| crystal | case | method | remark | result |
|---|---|---|---|---|
| bare (110) face of RuAl | surface Ru atom (bonded to 6 Al and 4 Ru, and to C and Al of the adsorbate; 0.2 Å above the adsorbate-free surface's top heavy atom; one of 2 alike) beside intact adsorbed AlMe3, adsorbed at a surface density of 1.00 × 10¹⁴ per cm² | RPBE ΔSCF on r²SCAN+rVV10 geometries | its lab check passed, but had no case like this; its calibration, in a metal, may not carry over | core-level Ru 3d5/2 binding energy (from the Fermi level, calibrated to one measured line) 278.93 eV |
| Ru(0001)-p(2×2)-O (θ = 1/4, hcp sites) | surface Ru atom (bonded to 9 Ru, and to O of the adsorbate; 1.2 Å below the adsorbate-free surface's top heavy atom) beside intact adsorbed MeCHO, adsorbed at a surface density of 0.99 × 10¹⁴ per cm² | RPBE ΔSCF on r²SCAN+rVV10 geometries | - | core-level Ru 3d5/2 binding energy (from the Fermi level, calibrated to one measured line) 279.77 eV; core-level Ru 3d5/2 binding-energy shift (relative to the substrate's own line) -0.23 eV |